Crystal & Space group & System & Functional & Result \\
\hline
BeHF & I2$_1$2$_1$2$_1$ & -1% biaxial strain in the (100) plane & rVV10 & calculated minimum direct band gap 6.397 eV \\
Tl$_2$HSCl & P4mm & - & PET-OMat-S (machine-learned potential) & minimum optical phonon frequency ω$_{min}$ at the Γ point (imaginary modes negative) -148.3 cm^-1 \\
WSn2S2Se4 & P3m1 & - & r²SCAN+rVV10 & mean density of states in a window of roughly ±0.2 eV centred on E$_F$ 0.195 states/eV per atom; Hill shear modulus 23.78 GPa; polycrystalline Young's modulus (Hill) 59.05 GPa; c$_{11}$ 135.1 GPa; c$_{12}$ 35.53 GPa; c$_{13}$ 12.37 GPa \\
TlGe$_2$Sb & I$\bar{4}$2d & - & LDA & V/N 28.9 Å3/atom \\